DFT results

* NbMnSi [P4/nmm]: DFT-r2SCAN electrons per atom (filled shells, Nb 4d) 4.4, band centre from the Fermi level (filled shells, Nb 4d) -2.56 eV, electrons per atom (filled shells, Mn 3d) 5.9, band centre from the Fermi level (filled shells, Mn 3d) -2.12 eV, electrons per atom (filled shells, Si 3p) 3.0, band centre from the Fermi level (filled shells, Si 3p) -3.76 eV